SevenNet-0 (machine-learned potential) gives Zn5Se4Te [R3m] an E_f of -0.66 eV per atom.

PET-MAD-S 1.6 (machine-learned potential) gives SrPtGa2Si [I4mm] an E_f of -0.75 eV per atom.

RPA@r2SCAN predicts that ZrTaAu8 [Cmmm] has an E_f of -0.14 eV per atom.

PBEsol predicts that Sn3P4 [P-43m] has an E_f of 0.06 eV per atom.

rSCAN gives BaCu3InS4 [Ama2] (remark: doubtful: it includes the strain energy of another functional's geometry) an E_f of -0.91 eV per atom.

BEEF-vdW predicts that Nb3MoC4 [R-3m] has an E_f of -0.42 eV per atom.

optB88-vdW gives RePt3 [P63/mmc] (remark: doubtful: it includes the strain energy of another functional's geometry) an E_f of 0.07 eV per atom.

rev-vdW-DF2 predicts that germanium(II) sulfide (GeS) [F-43m] has an E_f of -0.04 eV per atom. When GeS (Pnma) is measured, the formation enthalpy is -69 kJ/mol (298 K).

WC predicts that Zr4WC4 [I4/m] (remark: doubtful: it includes the strain energy of another functional's geometry) has an E_f of -0.75 eV per atom.

HSE06 gives Mg4La4CdAg3In4 [P-43m] an E_f of -0.43 eV per atom.

MS-B86bl predicts that La3Ru2Pb3 [C2/m] has an E_f of -0.47 eV per atom.

SevenNet-l3i5 (machine-learned potential) gives gallium(II) selenide (GaSe) [Fm-3m] an E_f of -0.35 eV per atom. As measured, GaSe (phase not stated) has a formation enthalpy of -161.2 kJ/mol, or -0.8354 eV/atom.

r2SCAN predicts that HfZrCu2Ga2 [P-6m2] (P-6m2 chemical order, 25% hetero-pairs) has an E_f of -0.47 eV per atom.

LDA predicts that V4Fe7RhSi4 [P-43m] (remark: doubtful: it includes the strain energy of another functional's geometry) has an E_f of -0.60 eV per atom.

PET-OMat-S (machine-learned potential) gives ZrTiSi3 [Cmmm] an E_f of -0.35 eV per atom.

r2SCAN+D3(BJ) predicts that C4H8N2Te4 [C2/m] has an E_f of 0.15 eV per atom.

HSE06+D3(BJ) predicts that C22H25Br2NO2S2Ge [P-1] has an E_f of -0.11 eV per atom.

PET-OMAD-S (machine-learned potential) gives Sc2AsSb [R-3m] an E_f of -1.19 eV per atom.

PBEsol gives CsTlMnCl4Br2 [I-4m2] an E_f of -1.21 eV per atom.

PBEsol predicts that In4GaP4Sb [R3m] has an E_f of -0.15 eV per atom.

vdW-DF2 predicts that Mg2Nb3O8 [C2/m] (remark: doubtful: it includes the strain energy of another functional's geometry) has an E_f of -2.89 eV per atom.

MACE-MPA-0 (machine-learned potential) gives V3MoC4 [I4/mmm] an E_f of -0.29 eV per atom.

r2SCAN predicts that HfPt6Ag [Cmmm] (chemically ordered, Cmmm) has an E_f of -0.58 eV per atom.

HSE06 gives VCu2 [Immm] an E_f of 0.19 eV per atom.